DFT results

| formula | symmetry | case | method | remark | result | experiment |
|---|---|---|---|---|---|---|
| α-quartz SiO2 | P3_221, #154 | nitrogen substitutional on oxygen complexed with lithium in an interstitial position (N_O–Li_i), μ_tot(q = -1) = 1 μB, μ_tot(q = -2) = 0 μB, q = -2 in a metastable atomic configuration | r²SCAN | one charge is never the lowest (negative U); the pair isn't bound at some charges; this method missed its lab check | transition level above valence band (-1/-2) 6.34 eV; transition level below conduction band (-1/-2) 0.27 eV | - |
| monoclinic HfO2 | P2_1/c, #14 | strontium substitutional on hafnium complexed with an oxygen-site vacancy (SrHf–VO), oxygen site having 3 hafnium neighbours, mean distance 2.08 Å, excess of spin-up over spin-down worth 0 μB at charge +2 and 1 μB at charge +1, charge +2 relaxed to a metastable form | HSE | may be a broken-symmetry spin state; one charge is never the lowest (negative U); the host itself traps this carrier about as well | transition level above valence band (+2/+1) 0.29 eV; transition level below conduction band (+2/+1) 5.43 eV | - |
| cubic GaAs | - | iridium substitutional on gallium (IrGa), net spin moment: 0 μB for charge +2, 1 μB for charge +1 | DD-r²SCAN | - | transition level above valence band (+2/+1) 0.13 eV; transition level below conduction band (+2/+1) 1.21 eV | - |
| zinc-blende ZnS | F-43m | P on S's site, net spin 1 μB at charge 0 and 0 μB at charge -1 | r²SCAN | this method missed its lab check | transition level above valence band (0/-1) 0.46 eV; transition level below conduction band (0/-1) 2.25 eV | ZnS (phase not stated): defect level above the valence band = 550 meV (for P, acceptor) |
| beta-SiC | - | platinum substitutional on silicon (PtSi), net spin moment: 0 μB for charge +2, 1 μB for charge +1 | DD-r²SCAN | the same atoms are lower as another defect | transition level above valence band (+2/+1) 0.83 eV; transition level below conduction band (+2/+1) 1.77 eV | - |
| anatase TiO2 | I41/amd | Sc on Ti's site, net spin 0 μB at charge +1 and 1 μB at charge 0 | HSE | the same atoms are lower as another defect; the spin is unsure; may be a broken-symmetry spin state; the host itself traps this carrier about as well | transition level above valence band (+1/0) 0.69 eV; transition level below conduction band (+1/0) 2.98 eV | - |
| substitutional Si on the Sn site in a freestanding puckered SnS monolayer | - | - | HSE | the same atoms are lower as another defect; such values missed their lab check | transition level above valence band (+2/+1) 0.21 eV; transition level below conduction band (+2/+1) 2.02 eV; transition level relative to the vacuum level (+2/+1) -5.00 eV; transition level above valence band (+1/0) 0.66 eV; transition level below conduction band (+1/0) 1.57 eV; transition level relative to the vacuum level (+1/0) -4.55 eV | - |
| Al7BN8 | Cm | vanadium (V, which isn't a vacancy) on B's site, an ordered alloy | HSE | less sure for a partly filled d or f shell; the host's gap may be too narrow; this method missed its lab check | transition level above valence band (+2/+1) 1.06 eV; transition level below conduction band (+2/+1) 3.99 eV; transition level above valence band (+1/0) 1.88 eV; transition level below conduction band (+1/0) 3.17 eV; transition level above valence band (0/-1) 4.00 eV; transition level below conduction band (0/-1) 1.04 eV | - |
| ordered Sc0.125Al0.875N | Cm, #8 | manganese substitutional on aluminum (MnAl), ordered compound, not a random alloy, Wyckoff site 2a, 4 × N at d_avg = 1.91 Å | HSE | less sure for a partly filled d or f shell; the host's gap may be too narrow; this method missed its lab check | transition level above valence band (+2/+1) 0.72 eV; transition level below conduction band (+2/+1) 4.63 eV; transition level above valence band (+1/0) 1.48 eV; transition level below conduction band (+1/0) 3.86 eV; transition level above valence band (0/-1) 2.10 eV; transition level below conduction band (0/-1) 3.25 eV | - |
| cubic SrTiO3 | Pm-3m, #221 | manganese in an interstitial position (Mn_i) | r²SCAN with HSE06 band edges | a lower state may be missing; less sure for a partly filled d or f shell; the host's gap is unsure | transition level above valence band (+4/+3) 0.72 eV; transition level below conduction band (+4/+3) 2.61 eV; transition level above valence band (+3/+2) 2.30 eV; transition level below conduction band (+3/+2) 1.03 eV | - |
| MgO | Fm-3m | Ga on Mg's site next to Li on Mg's site, in its lowest form at each charge | DD-r²SCAN | not checked against measurements | transition level above valence band (+1/0) 1.06 eV; pressure coefficient of the transition level's height above the valence band (+1/0) -11 meV/GPa; pressure coefficient of the transition level's depth below the conduction band (+1/0) 76 meV/GPa | - |
| HfZrO4 | Pc | Al on Zr's site next to interstitial H, net spin 0 μB at charge 0 and 1 μB at charge -1 | DD-r²SCAN | one charge is never the lowest (negative U) | transition level above valence band (0/-1) 5.77 eV; transition level below conduction band (0/-1) 0.56 eV | - |